First-principles data

| crystal | symmetry | case | functional | volume V calculated within the local density approximation (LDA) [Å³/atom] | LDA formation energy [eV/atom] | largest atomic magnetic moment in the local density approximation [μ_B] |
|---|---|---|---|---|---|---|
| SrNi5P2 | No. 71 | compare: mixture | DFT-LDA | 12.87 | -0.648 | 0.00 |